Simulation summary

r2SCAN+rVV10 predicts that the band of the symmetric Si-H stretch of SiH3 bonded to Ge (one mode per cell) at the reacting site after the step SiH4(g) → SiH3* + H* (at the two atoms of one dimer (bare Ge and bare Ge)) on Si(001)-(2×1):H surface (termination intact outside the sites involved) (slab model with a cell area of 2.4 nm²) (remark: the product may have lower forms) has a mean length of the stretching bonds of 1.484 Å and a Cartesian force constant between the bond's two atoms (along the bond) of 16.7 eV/Å².
r2SCAN+rVV10 gives the band of the Si-O stretch of O bonded to Hf and Si (mixed with the Hf-O stretch of O bonded to Hf and Si; one mode per cell) at the reacting site before the step Hf-O-H* + SiH3(NiPr2) → Hf-O-SiH3* + HNiPr2 (earlier: HfCl4 binds at O-H and loses Cl as HCl, then H2O replaces the grafted group's Cl with OH, releasing HCl (three times)) on α-cristobalite SiO2(101) slab bearing 4.9 single silanols (≡Si-OH) per square nanometer of surface (slab model with a cell area of 1.6 nm²) a mean length of the stretching bonds of 1.608 Å, a Cartesian force constant between the bond's two atoms (along the bond) of 26.6 eV/Å² and a share of the named motion in the band of 51 %.